| crystal | space group | functional | K0 [GPa] |
|---|---|---|---|
| Cr2Ge3O10 | Cm | r2SCAN+U+rVV10 | 259 |